Computed values

crystal; space group; functional; result
Cu2CdO4; I41/a; HSE06; computed Eg (direct) 1.724 eV
Sc4Y3Te; Cmmm; PBEsol; average volume per atom 28.2 Å³/atom
La2Ni3MnGe4; P-4m2; HSE06; computed E_gap 0.00 eV
RhCo2Ni2Al5; P4/mmm; HISS; "density of states within about 0.2 eV of the Fermi energy 0.170 states/eV per atom; shear modulus (VRH average) 132.9 GPa; polycrystalline Young's modulus (Hill) 327.0 GPa; elastic tensor component C11 355.7 GPa; elastic tensor component C12 122.0 GPa; elastic tensor component C13 130.2 GPa"